Calculated properties

Calculations on a vacant O site with 2 N occupying 2 adjacent O sites, near the amorphous La2O3/amorphous SiO2 interface (distance from interface 1 into the amorphous La2O3: 0.5 Å) with HISS (remark: one site in one model; the same calculation in HSE06 missed its lab check) yield an ε(0/-1) − E_VBM, a-La2O3 of 4.07 eV and an ε(-1/-2) − E_VBM, a-La2O3 of 4.32 eV.
Calculations on interstitial H near the interface of amorphous La2O3 on amorphous HfO2 (5.2 Å into the amorphous HfO2 from interface 1, bonded to 1 O at charge +1, bonded to 3 Hf at charge -1) with r2SCAN (remark: one site in one model; one charge is only metastable; the H stays a proton, with its electrons on the stack's own atoms; the same calculation in HSE06 missed its lab check) yield an ε(+1/0) − E_VBM, a-La2O3 of 4.00 eV.